Computed values

Formula  Space group  Theory  Bulk modulus [GPa]  measured
Bi12GeO20  I23, No. 197  rVV10  60  bulk modulus = 63.3 GPa
inverse spinel In2MgS4  Imma, No. 74  r²SCAN+D3  77  -